Calculated properties

crystal & system & method & remark & result \\
\hline
a 3-atom Sn cluster on monolayer 1T-HfS2 & lowest form found, unreacted with the surface & rev-vdW-DF2 & the same calculation in r2SCAN+rVV10 missed its lab check; the program warned about an electronic state & E$_{b}$ = (E$_{slab}$ + n E$_{atom}$ − E$_{cluster}$/slab)/n 2.48 eV \\
Sb_6 on clean Si(100)-p(2×2) with buckled dimers & lowest-energy structure found, unreacted with the surface & GGA-PBEsol & the same calculation in r2SCAN+rVV10 missed its lab check & E$_{b}$ = (E$_{slab}$ + n E$_{atom}$ − E$_{cluster}$/slab)/n 3.76 eV; energy to split into supported clusters of 4 and 2 atoms -0.37 eV; energy to split into supported clusters of 3 and 3 atoms 1.55 eV \\
Ta6 supported on trimethylsilylated α-cristobalite SiO$_{2}$(101) with OSiMe3 and OH surface densities of 2.4 and 2.4 nm⁻², respectively & lowest-energy structure found, unreacted with the surface & HSE06+D3(BJ)//r²SCAN+rVV10 & the same calculation in r2SCAN+rVV10 missed its lab check; may include a change of the surface itself; an atom lies within the surface; rests on an intact structure that is metastable against reacting with the surface & E$_{b}$ = (E$_{slab}$ + n E$_{atom}$ − E$_{cluster}$/slab)/n 4.94 eV; energy to split into supported clusters of 4 and 2 atoms 6.76 eV \\
5-atom Pd cluster on TiN(111) terminated by a complete F layer at the positions of the next N layer & lowest-energy structure found, unreacted with the surface & RPBE & the same calculation in r2SCAN+rVV10 missed its lab check; rests on an intact structure that is metastable against reacting with the surface; an idealized termination & E$_{b}$ = (E$_{slab}$ + n E$_{atom}$ − E$_{cluster}$/slab)/n 1.51 eV; energy to split into supported clusters of 3 and 2 atoms 3.31 eV \\